formula; symmetry; measured; functional; remark; calculated energy band gap [eV]
Au2Zn2O3; P2/c; -; r2SCAN; -; 0.0
VTiTbN4; R3m; -; r2SCAN; 4f levels left out; 0.0
Ir2MoO7; Cmc21; -; r2SCAN+rVV10; -; 0.0
spinel MgLu2Se4; -; -; r2SCAN; -; 1.9
Al3CdSb5; P1; -; r2SCAN+rVV10; -; 0.0
Li15Mn4O13P7; P2; -; HSE06; -; 2.2
Sc2PdO4; Immm; -; r2SCAN; -; 0.2
cubic NaSbO3; Fd-3m; NaSbO3 (ilmenite, R-3): band gap = 3.6 eV; r2SCAN; -; 2.5
TcMgO3; R3c; -; HSE06; -; 2.8
Fe2ThGeC; P4mm; -; r2SCAN; -; 0.0
HfNbSe4; P3m1; -; r2SCAN+rVV10; -; 0.0
Re2Si; C2/m; -; r2SCAN; -; 0.0